Ba3SrCa4Sn4 (space group Pm, #6) | DFT-HSE06 | formation energy referenced to the Pnma phases of BaCaSn and SrCaSn: 2.469 meV/atom
BaSrCa2Sn2 (space group Pmn21, #31) | AM05 (remark: doubtful: it includes the strain energy of another functional's geometry) | formation energy referenced to the Pnma phases of BaCaSn and SrCaSn: 2.592 meV/atom